ScNbMoGa (space group P4mm), (110) plane strained biaxially by +1%, remaining dimensions unchanged
functional: HISS
remark: without LO-TO splitting
top optical phonon: 287 cm⁻¹